{"formula": "ordered Sn₀.₂₅Ge₀.₇₅", "sg": "Cmcm, #63", "case": "neutral Sn monovacancy, 32-atom host supercell", "xc": "SG4", "D(E) averaged from about 0.4 eV below to about 0.4 eV above E_F [states/eV per atom]": 0.180}
{"formula": "GaCuPd₆", "sg": "P4/mmm, #123", "case": "neutral Cu-on-Pd antisite defect (site 1 of 2), 32-atom host supercell", "xc": "PBEsol", "D(E) averaged from about 0.4 eV below to about 0.4 eV above E_F [states/eV per atom]": 0.874}
{"formula": "SnGa₃Ir₄Ca₂", "sg": "P-4m2, #115", "case": "neutral Sn-on-Ir antisite defect (site 2 of 3), 30-atom host supercell", "xc": "PBEsol", "D(E) averaged from about 0.4 eV below to about 0.4 eV above E_F [states/eV per atom]": 0.438}
{"formula": "MoNbTa₄C₃", "sg": "P3m1, #156", "xc": "r2SCAN+rVV10", "D(E) averaged from about 0.4 eV below to about 0.4 eV above E_F [states/eV per atom]": 0.320}